Calculated properties

NbMoO5 [#2]
functional: HSE06
calculated min. direct gap: 1.61 eV

LuAc2WO6 [#14]
functional: r²SCAN+U
volumetric mass density: 10.24 g/cc

KClO4·H2O [P1]
functional: r²SCAN+rVV10
volume per atom: 12.3 Å3/atom

LiClO4 [#215]
functional: r2SCAN
magnetic moment: 0.00 μ_B/atom

TlYSe2 [#194]
functional: r²SCAN+rVV10
magnetic moment: 0.00 μ_B/atom

PaUO5 [#51]
functional: r²SCAN+rVV10
ΔEf: -3.67 eV/atom

natrite (Na2CO3)
functional: PBE0
magnetic moment: 0.00 μ_B/atom

PbHg3Br5 [#139]
functional: r²SCAN+rVV10
ΔEf: -0.63 eV/atom

CoV2O6 [C2/c]
functional: r²SCAN+U
ΔEf: -2.12 eV/atom

RbSn2F5 [P21/m]
functional: r²SCAN+rVV10
volumetric mass density: 4.68 g/cc
formation energy with respect to competing phases: 37 meV per atom
cohesive energy of the solid: 4.12 eV/atom

K4Au3F13 [P4/m]
functional: r2SCAN
magnetic moment: 0.00 μ_B/atom

Cs2K2OI2 [#139]
functional: diffusion Monte Carlo on cohesion (with LDA's fixed nodes, against r²SCAN+rVV10)
DMC correction to E_coh: -0.08 eV/atom